{"formula": "Cu2Ni3Sn2", "sg": "C2/m", "xc": "MACE-MPA-0 (machine-learned potential)", "mean atomic volume [Å³ per atom]": 16.2}
{"formula": "Mn3CuC", "sg": "R-3m", "xc": "AM05", "density of states within about 0.4 eV of the Fermi energy [states/eV per atom]": 0.995, "spin polarization near the Fermi level [%]": -0.77, "maximum spin magnetic moment on a single atom [Bohr magnetons]": 2.097}
{"formula": "Ta6C5Si", "case": "(100)-oriented slab, ~10 Å thick ({110} of the parent cubic lattice), outermost Ta replaced by Mo", "xc": "DFT-r2SCAN", "electron work function [eV]": 4.30}
{"formula": "ordered Cd0.5Zn0.5Se(11-20)", "sg": "P3m1", "case": "4.2 Å thick film", "xc": "DFT-PBE", "ionisation energy [eV]": 5.98}
{"formula": "Au3CuNi2Sn2", "sg": "Amm2", "xc": "DFT-r2SCAN", "density of states within about 0.4 eV of the Fermi energy [states/eV per atom]": 0.462}
{"formula": "sodium antimonide", "sg": "Cmcm", "case": "-1.2% biaxial strain in the (11-20) plane", "xc": "HSE06@PBE", "calculated largest Eg near the Fermi energy [eV]": 1.173, "calculated highest occupied to lowest unoccupied eigenvalue gap [eV]": 1.173, "lab value": "unstrained Na3Sb (α, P63/mmc): band gap = 1.1 eV"}
{"formula": "FeCoNi", "case": "(001)-oriented slab, with a thickness of about 12 Å, orientation given in the ordered crystal's own axes", "xc": "DFT-PBE", "density of states within about 0.2 eV of the Fermi energy [states/eV per atom]": 0.924, "spin polarization near the Fermi level [%]": -67.80, "maximum spin magnetic moment on a single atom [Bohr magnetons]": 2.884}
{"formula": "ordered AlP0.4As0.6(11-20)", "sg": "R3m", "case": "6.0 Å thick film", "xc": "PBE+D4", "calculated direct band gap [eV]": 0.369}
{"formula": "Co2Si-type distrontium germanide(110)", "case": "6.6 Å thick film", "xc": "PBE+D3(BJ)", "calculated E_gap [eV]": 0.00}
{"formula": "MnP-type nickel monosilicide(100)", "case": "5.2 Å thick film", "xc": "DFT-PBE", "surface energy γ [J/m^2]": 2.05}
{"formula": "ScIr3", "case": "(111)-oriented slab, around 9 angstroms thick, outermost scandium swapped out for lanthanum", "xc": "DFT-PBE", "calculated E_gap [eV]": 0.00}
{"formula": "Sb2AsNF", "sg": "C2/m", "case": "neutral vacant Sb site (next to 3 N), 30-atom supercell", "xc": "revPBE+D3", "calculated highest occupied to lowest unoccupied eigenvalue gap [eV]": 0.000}
{"formula": "antimony telluride", "sg": "R-3m", "case": "2D sheet, 1 monolayer", "xc": "rSCAN", "calculated direct band gap [eV]": 1.012}
{"formula": "ordered Hg0.5Mg0.5S", "case": "(110)-oriented slab, ~11 Å thick ({100} of the parent cubic lattice), outermost Hg replaced by Be", "xc": "DFT-PBE", "remark": "doubtful: the gap is so narrow that the bands may be crossed or inverted", "calculated direct band gap [eV]": 1.067}
{"formula": "LaGe2NbO8", "sg": "I-4m2", "xc": "MACE-MPA-0 (machine-learned potential)", "Hill shear modulus [GPa]": 53.69, "VRH Young's modulus [GPa]": 144.5, "elastic stiffness constant C11 [GPa]": 247.3, "elastic stiffness constant C12 [GPa]": 53.23, "elastic stiffness constant C13 [GPa]": 120.6, "elastic stiffness constant C33 [GPa]": 393.4}
{"formula": "NiAs-type NiBi", "sg": "P63/mmc", "case": "(10-10) surface, 7.2 Å film", "xc": "DFT-PBE", "electron work function [eV]": 4.24}